DFT results

gaseous HfCp2Br2⁺, doublet, cation of: dibromobis(cyclopentadienyl)hafnium by ωB97X-D3(BJ) -> θ(Cp-Hf-Cp) 120 deg